## LiMo2NaO4 (C2/m, no. 12), (100) in-plane biaxial strain of +0.8%
DFT-PBEsol results
longest O–neighbour distance in the first coordination sphere: 2.407 Å
strain perpendicular to the (100) plane: -0.462 %

## PbSe (P6_3/mmc, no. 194)
DFT (LDA) results
calculated minimum vertical band gap: 1.046 eV
measured: PbSe (rocksalt, Fm-3m): smallest direct gap = 0.29 eV (300 K)

## ClOV, nanosheet
PW91 results
work function: 5.3 eV

## fluorite-type CoSi2 (Fm-3m)
LDA+SOC results
total density of states (TDOS) at E_F: 0.337 states/eV per atom
average band velocity magnitude at E_F: 7.732 10⁵ m/s

## Ge2Ni3Zn3 (Pmm2, no. 25), [001]–[010] shear strain: +1.12%
DFT-PBEsol results
N(E) within ~0.2 eV of E_F: 0.388 states/eV per atom
strain energy: 0.243 meV per atom
τ_shear: 0.545 GPa

## CoFe (R-3m, no. 166)
DFT-PBEsol results
crystallographic density D_x: 8.817 g/cm3
mean nearest-neighbour distance: 2.474 Å
lattice constant a: 2.489 Å
lattice parameter c: 12.08 Å
min. NN distance for Co: 2.474 Å
measured: CoFe (wairauite, Pm-3m): density = 8.23 g/cm³ (calculated from X-ray cell)

## h-NSc (P6_3/mmc, no. 194)
DFT-PBEsol results
crystallographic density D_x: 3.727 g/cm3
mean nearest-neighbour distance: 2.131 Å
lattice constant a: 3.691 Å
lattice parameter c: 4.454 Å
Sc-site bond length averaged over the 4 nearest neighbours: 2.155 Å
measured: NSc (B1, Fm-3m): density = 4.21 g/cm³

## BaSi (Cmcm, no. 63), under 1.5 GPa
DFT-r2SCAN results
N(E) within ~0.2 eV of E_F: 0.237 states/eV per atom